Calculated properties

interstitial H near the interface of HfO2 on Si(001), 7.9 Å into the Si from interface 2, the lower (001) face of Si against HfO2, bonded to 2 Si at charge +1, bonded to 1 Si at charge -1 | HISS (remark: one site in one model; its depth differs with its charge; the same calculation in HSE06 missed its lab check) | effective correlation energy U (charge 0): -0.17 eV
interstitial O in non-crystalline In2O3, at a site where it rests at charge 0 as a peroxide ion, with O bonded to In at 2.12 Å, In at 2.20 Å, and O bonded to In at 2.17 Å, In at 2.21 Å | HSE06 (remark: a learned potential made the glass; not checked against measurements, and a related check on crystals missed; a single hole may be bound too weakly; one site in one model) | effective correlation energy U: -0.82 eV
P_In near the interface of Al2O3 on InP(001) with In termination, 0.9 Å into the InP from interface 1, the upper cation-terminated (001) face of InP against Al2O3, at a site bonded to 3 O + 2 P | r²SCAN (remark: one site in one model; a charge may be bound only by the small cell; the same calculation in HSE06 missed its lab check) | effective correlation energy U (charge -1): -0.19 eV
single N-for-O substitution in an amorphous oxide with cation composition In:Ga:Zn = 2:1:1, at an O site originally bonded to Zn at 1.94 Å, In at 2.12 Å, In at 2.14 Å, In at 2.19 Å | HISS (remark: a learned potential made the glass; not checked against measurements, and a related check on crystals missed; a single hole may be bound too weakly; one site in one model) | effective correlation energy U: -0.65 eV
nitrogen incorporated in place of oxygen in a low-density amorphous InGaZnO4 network (mass density 4.75 g/cm³), mean over sites | HISS (remark: a learned potential made the glass; not checked against measurements, and a related check on crystals missed; a single hole may be bound too weakly) | effective correlation energy U: 0.85 eV
single N-for-O substitution in an amorphous oxide with cation composition In:Ga:Zn = 4:1:1, at an O site originally bonded to Ga at 1.85 Å, Ga at 1.87 Å, In at 2.13 Å | HISS (remark: a learned potential made the glass; not checked against measurements, and a related check on crystals missed; a single hole may be bound too weakly; one site in one model) | effective correlation energy U: 1.32 eV
nitrogen substituting for oxygen in amorphous indium gallium oxide with In:Ga = 1:5, at an O site originally bonded to Ga at 1.87 Å, Ga at 1.91 Å, Ga at 1.92 Å | HSE06 (remark: a learned potential made the glass; not checked against measurements, and a related check on crystals missed; a single hole may be bound too weakly; one site in one model) | effective correlation energy U: 0.15 eV
HfO2/SiO2 on Si(110), Si dangling bond (backed by three Si, a centre of the Pb family) near the interface, 0.9 Å into the Si from interface 1, the upper (110) face of Si against SiO2 | r²SCAN (remark: one site in one model; the same calculation in HSE06 failed its lab check) | effective correlation energy U (charge 0): 0.92 eV
a-Al2O3/a-InGaZn4O7 interface with a nearby oxygen vacancy, 0.2 Å into the amorphous InGaZn4O7 from interface 2, at a site bonded to 1 Al + 1 In + 1 Zn | HSE06 (remark: one site in one model; a lower structure may be missing; this method missed its lab check) | effective correlation energy U (charge +1): -0.62 eV
V_Si near the interface of a pseudomorphic Si0.5Ge0.5 epilayer on Si(001), 3.5 Å into the Si0.5Ge0.5 from interface 1, at a site bonded to 2 Ge + 2 Si | r²SCAN (remark: one site in one model; the same calculation in HSE06 missed its lab check) | effective correlation energy U (charge -1): 0.11 eV
a Si dangling bond (backed by one Ge, one O and one Si) near the interface of HfO2/SiO2 on Si0.5Ge0.5(001) strained to Si, 0.6 Å into the Si0.5Ge0.5 from interface 1, the upper (001) face of Si0.5Ge0.5 against SiO2 | HISS (remark: one site in one model; the same calculation in HSE06 failed its lab check on Si and SiC) | effective correlation energy U (charge 0): 1.08 eV
amorphous indium gallium zinc oxide (In:Ga:Zn = 5:1:6 in atomic ratio) with interstitial oxygen, at a site where it rests at charge 0 as a peroxide ion, with O bonded to Zn at 2.15 Å, In at 2.26 Å, Zn at 2.45 Å, and O bonded to Zn at 2.01 Å, In at 2.23 Å, Ga at 2.32 Å | DD-PBE0 (remark: a learned potential made the glass; not checked against measurements, and a related check on crystals missed; a single hole may be bound too weakly; one site in one model; includes a lasting rearrangement of the glass) | effective correlation energy U: -1.36 eV
N on O's site in amorphous Ga-Zn oxide (Ga:Zn = 1:2), at an O site originally bonded to Ga at 1.85 Å, Zn at 1.97 Å, Zn at 2.02 Å, Zn at 2.12 Å | DD-PBE0 (remark: a learned potential made the glass; not checked against measurements, and a related check on crystals missed; a single hole may be bound too weakly; one site in one model) | effective correlation energy U: 1.01 eV
V_N near the interface of SiO2 and Si3N4, with SiO2 on top, 4.6 Å into the amorphous Si3N4 from interface 1, at a site bonded to 3 Si | HISS (remark: one site in one model; not converged with the cell's size; the same calculation in HSE06 missed its lab check) | effective correlation energy U (charge +1): 2.73 eV | effective correlation energy U (charge 0): 0.20 eV | effective correlation energy U (charge -2): 0.27 eV
an interstitial O2 molecule in amorphous Ga2O3, at a site beside a void where it rests at charge 0 as a triplet O2 molecule, with O bonded to no metal, and O bonded to no metal | r²SCAN (remark: a learned potential made the glass; not checked against measurements, and a related check on crystals missed; one site in one model) | effective correlation energy U: -0.47 eV
self-trapped-hole peroxide state (q = +2) in a-In-Ga-Zn-O with In:Ga:Zn = 2:1:2, on atoms within a few Å of an O site at the top of the valence band, originally bonded to Zn at 1.98 Å, In at 2.13 Å, In at 2.14 Å | r²SCAN (remark: a learned potential made the glass; not checked against measurements, and a related check on crystals missed; a single hole may be bound too weakly; one site in one model; includes a lasting rearrangement of the glass) | effective correlation energy U: -0.55 eV
N on O's site in amorphous In-Ga oxide (In:Ga = 1:1), at an O site originally bonded to Ga at 1.84 Å, Ga at 1.85 Å, In at 2.18 Å | HSE06 (relaxed in HSE06) (remark: a learned potential made the glass; not checked against measurements, and a related check on crystals missed; one site in one model) | effective correlation energy U: 0.48 eV
interstitial O2 molecule in amorphous In-Ga-Zn oxide (In:Ga:Zn = 2:3:1), at a site beside a void where it rests at charge 0 as a triplet O2 molecule, with O bonded to no metal, and O bonded to no metal | r²SCAN (remark: a learned potential made the glass; not checked against measurements, and a related check on crystals missed; one site in one model; includes a lasting rearrangement of the glass) | effective correlation energy U: -0.05 eV
nitrogen substituting for oxygen in amorphous indium zinc oxide with In:Zn = 1:5, at an O site originally bonded to Zn at 2.02 Å, Zn at 2.04 Å, Zn at 2.05 Å, In at 2.30 Å | DD-PBE0 (remark: a learned potential made the glass; not checked against measurements, and a related check on crystals missed; a single hole may be bound too weakly; one site in one model) | effective correlation energy U: -0.56 eV
interstitial H atom near the interface of a Si4O5N2 layer on Si(001), 1.9 Å into the amorphous Si4O5N2 from interface 2, bonded to 1 N at charge +1, bonded to 1 Si at charge -1 | HSE06 (remark: one site in one model; its depth differs with its charge; this method missed its lab check) | effective correlation energy U (charge 0): -0.71 eV
interstitial C near SiO2 on the (0001) and (000-1) faces of 4H-SiC, 4.2 Å into the 4H-SiC from interface 1, the Si face, (0001), of 4H-SiC against SiO2, bonded to 1 C + 2 Si at charge +2, bonded to 1 C + 3 Si at charge -2 | TASK (remark: one site in one model; a lower state of another sort isn't counted; its depth differs with its charge; the same calculation in HSE06 missed its lab check) | effective correlation energy U (charge 0): 0.81 eV | effective correlation energy U (charge -1): 0.75 eV
interstitial hydrogen close to the interface of amorphous Al2O3 with the (001) face of In2O3 in the bixbyite structure, 7.3 Å into the bixbyite In2O3 from interface 1, bonded to 1 O at charge +1, bonded to 2 In at charge -1 | HSE06 (remark: one site in one model; its depth differs with its charge; this method missed its lab check) | effective correlation energy U (charge 0): -3.15 eV
interstitially incorporated H close to where the HfO2/SiO2 stack meets a strained Si0.75Ge0.25(001) layer pseudomorphic to Si, 0.5 Å into the Si0.75Ge0.25 from interface 4, the lower (001) face of Si0.75Ge0.25 against SiO2, bonded to 1 Si at charge +1, bonded to 1 Si at charge -1 | TASK (remark: one site in one model; the same calculation in HSE06 missed its lab check) | effective correlation energy U (charge 0): -0.39 eV
interstitial molecular O2 in amorphous gallium zinc oxide (Ga:Zn = 1:5), at a site beside a void where it rests at charge 0 as a triplet O2 molecule, with O bonded to Zn at 2.29 Å, and O bonded to Zn at 2.44 Å | HSE06 (remark: a learned potential made the glass; not checked against measurements, and a related check on crystals missed; one site in one model; includes a lasting rearrangement of the glass) | effective correlation energy U: 0.16 eV
O vacancy near the interface of Hf0.5Zr0.5O2/SiO2 on Si(001), 2.2 Å into the amorphous SiO2 from interface 1, the upper (001) face of Si against SiO2, at a site bonded to 2 Si | TASK (remark: one site in one model; not converged with the cell's size; the same calculation in HSE06 missed its lab check) | effective correlation energy U (charge +1): 1.12 eV
nitrogen substituting for oxygen in amorphous indium zinc oxide with In:Zn = 5:1, at an O site originally bonded to Zn at 1.87 Å, Zn at 1.91 Å, In at 2.03 Å | r²SCAN (remark: a learned potential made the glass; not checked against measurements, and a related check on crystals missed; a single hole may be bound too weakly; one site in one model; in a larger cell the conduction band may take its electrons) | effective correlation energy U: 0.48 eV
missing N atom near the interface of a Si3N4 film on Si(111), 1.2 Å into the amorphous Si3N4 from interface 2, at a site bonded to 3 Si | TASK (remark: one site in one model; the same calculation in HSE06 missed its lab check) | effective correlation energy U (charge 0): 0.67 eV
amorphous indium gallium zinc oxide (In:Ga:Zn = 1:2:1 in atomic ratio) with interstitial oxygen, at a site where it rests at charge 0 as a peroxide ion, with O bonded to Ga at 1.87 Å, Zn at 2.22 Å, and O bonded to Zn at 1.96 Å, In at 2.15 Å | HISS (remark: a learned potential made the glass; not checked against measurements, and a related check on crystals missed; a single hole may be bound too weakly; one site in one model) | effective correlation energy U: -1.76 eV
a-ZrO2/a-Al2O3 interface with a nearby oxygen vacancy, 5.7 Å into the amorphous ZrO2 from interface 1, at a site bonded to 3 Zr | HISS (remark: one site in one model; a lower structure may be missing; the same calculation in HSE06 missed its lab check) | effective correlation energy U (charge +1): 0.38 eV
interstitial O in amorphous In-Ga oxide (In:Ga = 1:2), at a site where it rests at charge 0 as a peroxide ion, with O bonded to Ga at 1.95 Å, In at 2.36 Å, and O bonded to Ga at 1.91 Å, In at 2.17 Å | HSE06 (relaxed in HSE06) (remark: a learned potential made the glass; not checked against measurements, and a related check on crystals missed; one site in one model; includes a lasting rearrangement of the glass) | effective correlation energy U: -0.28 eV
interstitial hydrogen near the SiO2-on-Si0.75Ge0.25(110) interface, Si0.75Ge0.25 strained to Si, 0.1 Å into the Si0.75Ge0.25 from interface 2, bonded to 1 O at charge +1, bonded to 1 Si at charge -1 | TASK (remark: one site in one model; its depth differs with its charge; the same calculation in HSE06 missed its lab check) | effective correlation energy U (charge 0): -0.20 eV
peroxide defect (q = +2) formed by hole self-trapping in amorphous Ga-Zn oxide with Ga:Zn = 2:1, on atoms within a few Å of an O site at the top of the valence band, originally bonded to Zn at 1.81 Å, Zn at 1.84 Å, Zn at 1.91 Å | DD-PBE0 (remark: a learned potential made the glass; not checked against measurements, and a related check on crystals missed; a single hole may be bound too weakly; one site in one model) | effective correlation energy U: -0.94 eV